Calculations on UPdAs2 in P4/nmm with PBEsol yield a spin-resolved e-ph coupling parameter λ (minority spin) of 0.18 and an electron–phonon transport coupling constant λ$_{tr}$ for minority-spin carriers of 0.29.
With r²SCAN+rVV10, we obtain for K4OBr2 in I4/mmm (remark: without LO-TO splitting) a highest optical phonon frequency at Γ of 301 cm^-1.